First-principles data

We ran optPBE-vdW on the (11-20) facet of rhombohedral KOsF6 (R-3) (7.5 Å thick layer) and found that its ionization energy is 7.5 eV.